Computed values

Q: What does HSE give for the (110) surface of Ba3ZnN2O in P4/mmm (11.5 Å film)?
A: The electron affinity is 1.40 eV.